At the r2SCAN level, an O atom (bonded to 1 In and 3 Zn; 3.48 Å from the defect) at interstitial H (charge +1; as a hydroxyl; nearest metals Zn at 2.4 Å, In at 2.6 Å, In at 2.7 Å, Zn at 2.9 Å and Zn at 3.0 Å) in amorphous InGaZnO4 (cooled at 3 K/ps) (remark: such values missed their lab check; a learned potential made the glass) shows a ¹⁷O QCC (C_Q) of -1.69 MHz and an EFG asymmetry parameter η of 0.18.

At the PBEsol level, the band of the skeletal bend at Si bonded to three C and O (mixed with the skeletal bend at In bonded to six O; antisymmetric In-O stretch of O bonded to two In and Si; the higher in wavenumber of 2 such; one mode per cell) at the reacting site after the step O-H* + SiMe3(NMe2) → O-SiMe3* + HNMe2 on hydroxylated bixbyite In2O3(111), with 3.4 bridging OH per nm² (1.8 nm² cell) (remark: not checked against measurements; the product may have lower forms; less sure, as it couples to atoms that were held; rough, from few k-points) shows an integrated IR absorption intensity per cell, summed over both in-plane polarisations of 150 km/mol.

According to HSE06-D3(BJ)//r2SCAN+rVV10, GeH4 adsorbed on methylated amorphous SiO2 with 2.8 × 10¹⁴ Si-CH3/cm² and 1.4 × 10¹⁴ OH/cm² (SiOCH model) (supercell area of 1.45 nm²) (remark: not checked against measurements; one patch of a glass that a learned potential made; the slab may have a lower form) has an adsorption energy for molecular (undissociated) adsorption, negative if favourable of -0.40 eV.

According to transition-state theory on r2SCAN+rVV10 (no better than guessing on published processes), the initial uptake of Mo(CO)6 after the inhibitor 3-hexyne (100 Pa; a full layer wherever it stays) on uncovered W(110) vs. NH2/NH-terminated amorphous Si3N4 (4.3 and 4.3 per nm² respectively) (precursor supplied at 10 Pa) (remark: this method missed its lab check on sticking probabilities; first steps on ideal surfaces, not a film's selectivity; one patch of a glass that a learned potential made; the slab has a lower form; this approach missed its lab check on selectivity; uptake on W(110) is rough) has a log10 of the W(110)/Si3N4 uptake rate ratio at 150 °C of -13.2.

According to r2SCAN+rVV10, a loss peak (mostly the O-H stretch of hydrogen-bonded OH bonded to two Hf) in the infrared difference spectrum (after less before, reacting groups only, field normal to the surface, 20 cm-1 line width) of the step O-H* + SiMe3(NMe2) → O-SiMe3* + HNMe2 on hydroxylated monoclinic HfO2(-111), with 2.3 terminal OH and 2.3 bridging OH per nm² (1.3 nm² cell) (remark: not checked against measurements; the product may have lower forms) has an integrated IR intensity of a single line as high as the loss peak, per cell of 73 km/mol.

In experiments on TiN (Fm-3m), the bulk modulus is 277 GPa. According to r2SCAN, the titanium nitride TiN (space group Fm-3m, #225) has a bulk elastic modulus of 296 GPa.

At the DD-RSH-CAM level, an Ag-for-Ge substitution in zinc-blende Ge0.5Si0.5 (remark: a charge may not be stable) shows a lowest thermodynamically stable charge state of -2 e.

At the LDA level, polar orthorhombic (Pca21) HfO2 with Ce on 6.25% of the cation sites ((111) film at +3% biaxial strain, one quasi-random Hf30Ce2O64 cell, single domain, axis 1 the long one and 3 along the polarization as counted from fluorite) (remark: not checked against measurements) shows a stiffness matrix element C44 of 80 GPa, a stiffness matrix element C55 of 59 GPa and a stiffness matrix element C66 of 104 GPa.

At the ωB97M-V//ωB97X-D3(BJ) level, gaseous Mo(EtCp)(CO)2⁺ (rearranged, cation of: dicarbonyl(ethylcyclopentadienyl)molybdenum) (remark: a ground state's spin is unsure) shows a GS spin multiplicity of 1.

According to rev-vdW-DF2//r2SCAN+rVV10, the etch step CHF3(g) → CHF (on 1 N) + 2 F (each on 1 Si), with the surface's Si-N parted (CHF3 breaking its C-F bond) on bare β-Si3N4(0001) (1.50 nm² cell) (remark: not checked against measurements; the surface is metastable, as it has a lower form) has a forward barrier from the starting geometry of the path of 0.14 eV, a transition-state energy relative to the separated reactants of -0.61 eV and a back-reaction barrier of 4.77 eV.

At the scalar-relativistic ωB97M-V level, the isolated neutral O–O diatomic system (zero of energy at infinitely separated atoms, lowest electronic state obtained) (remark: not checked against measurements) shows an interaction potential at an internuclear distance of 0.07 Å of 8411.6 eV, an interaction potential at an internuclear distance of 0.1 Å of 5022.6 eV, an interaction potential at an internuclear distance of 0.125 Å of 3524.6 eV, an interaction potential at an internuclear distance of 0.15 Å of 2582.7 eV, an interaction potential at an internuclear distance of 0.2 Å of 1525.3 eV and an interaction potential at an internuclear distance of 0.25 Å of 995.0 eV.

According to r2SCAN, the MnP-type NiSi(010) / 4 atomic planes of bcc Ta(110) / MnP-type NiSi(010) junction (listed from the bottom up, matched at 3:11:3 surface cells, strained by up to 1.1%, each crystal's close-packed rows turned from the last one's by 7° then 7°) (remark: this method missed its lab check; an idealized interface; a lower structure may exist) has a work of adhesion of the interface between Ta and the upper NiSi of 4.23 J/m2.

At the r2SCAN+rVV10 level, a lone Rh ad-atom on Ta(100) (remark: this method missed its lab check on metal adatoms) shows an adatom adsorption energy, E_ads = E(slab+atom) − E(slab) − E(atom) of -7.330 eV.

According to r2SCAN-D4//ωB97X-D3(BJ), the post-reaction complex of the ligand exchange HfI4 + Si2H6 → HfHI3 + SiH3SiH2I in the gas phase (S = 0) (remark: not checked against measurements) has an enthalpy relative to the separated reactants at 298 K of 79.3 kJ/mol.

According to r2SCAN-D4/SMD//B3LYP-D4, the aqueous cleavage of the Si-Si bond of SiH2(SiH3)-SiH3 (a cluster model of silicon) by HF2⁻ (3 further explicit waters, etchant at 1 mol/L, associative path) (remark: this method missed its lab check) has a Gibbs energy change ΔG for forming the prereaction complex from the separated reactants at 25 °C of 29.0 kJ/mol, a Gibbs energy change at 25 °C on going from the separated reactants to transition state 1 (Si-F formation accompanied by 2 H transfers) of 66.4 kJ/mol, a relative free energy ΔG of the adduct IM1 at 25 °C (separated reactants taken as zero) of 60.6 kJ/mol, a ΔG of the second intermediate vs. separated reactants (bond broken, new group bound to the center, 25 °C) of 104.5 kJ/mol, a Gibbs free energy of intermediate 3 (bond cleaved, new group on the central atom) relative to the separated reactants at 25 °C of 100.5 kJ/mol and a ΔG(TS4) vs. separated reactants (2 H transfers, 25 °C) of 94.4 kJ/mol.

According to scalar-relativistic ωB97M-V, the Se + Y system (two neutral atoms in free space) (zero of energy at infinitely separated atoms, lowest electronic state obtained) (remark: not checked against measurements) has an interaction potential at an internuclear distance of 2.2 Å of -3.982 eV.